Calculations on Ca₄Nb₂O₉ (space group #165) with hybrid DFT (HSE06) yield an E_form of -3.06 eV atom⁻¹. With DFT-PBEsol, we obtain for silver metasilicate (Ag₂SiO₃) (space group #19) an E_form of -1.41 eV atom⁻¹. With DFT (r2SCAN), we obtain for Zn₂Ti₅N₃ (space group #166) an E_form of -1.30 eV atom⁻¹. Calculations on PbPdF6 (space group R-3) with DFT (r2SCAN) yield an E_form of -1.92 eV atom⁻¹. With HSE06+D3, we obtain for SbAsS₃ (space group #62) an E_form of -0.19 eV atom⁻¹. With DFT-PBEsol, we obtain for Mg₂Ni₃Sn₂ (space group #160) an E_form of -0.32 eV atom⁻¹. With DFT (r2SCAN), we obtain for AgCuZnSnTe4 (space group I-4) an E_form of -0.26 eV atom⁻¹. Calculations on CdBe₄Te₅ (space group #119) with DFT (r2SCAN) yield an E_form of -0.45 eV atom⁻¹. Calculations on monoclinic double perovskite strontium yttrium niobate with r²SCANh yield an E_form of -3.40 eV atom⁻¹. With r²SCANh, we obtain for Ag₂HgSiSeS₃ (space group #7) an E_form of -0.43 eV atom⁻¹. Calculations on ordered Cd₀.₂Zn₀.₈Te (space group #156) with r²SCAN+rVV10 yield an E_form of -0.51 eV atom⁻¹. Calculations on CuAs₂O₆ (space group #15) with r²SCAN+U yield an E_form of -1.27 eV atom⁻¹. With DFT (r2SCAN), we obtain for Ag2HgSnTe2S2 (space group C2) an E_form of -0.23 eV atom⁻¹. With DFT (r2SCAN), we obtain for HfNb₂C₂ (space group #71) an E_form of -0.74 eV atom⁻¹. With hybrid DFT (HSE06), we obtain for RbPt₂S₃ (space group #166) an E_form of -0.83 eV atom⁻¹. Calculations on ScAlCO (space group P63mc) with DFT (r2SCAN) yield an E_form of -1.93 eV atom⁻¹. With DFT (r2SCAN), we obtain for La2Hf2O5S2 (space group I4/mmm) an E_form of -3.45 eV atom⁻¹. With DFT (r2SCAN), we obtain for Cs3Mo2N5 (space group I41) an E_form of -0.56 eV atom⁻¹. With DFT (r2SCAN), we obtain for Sc5MgIn3 (space group P63/mcm) an E_form of -0.46 eV atom⁻¹. Calculations on TlIn₃ (space group #123) with DFT (r2SCAN) yield an E_form of 0.01 eV atom⁻¹. With DFT (r2SCAN), we obtain for Th2S3-type titanium(III) oxide an E_form of -3.18 eV atom⁻¹. Measurements on Ti2O3 (β, R-3c) find a formation enthalpy of -1520.9 kJ/mol (298 K). With HSEsol, we obtain for Bi₄MgTe₇ (space group #164) an E_form of -0.37 eV atom⁻¹. With r²SCAN+rVV10, we obtain for ordered ZrSe₁.₅S₁.₅ (space group #6) an E_form of -1.31 eV atom⁻¹. Calculations on Ca3Bi2O (space group Cmcm) with DFT (r2SCAN) yield an E_form of -1.68 eV atom⁻¹.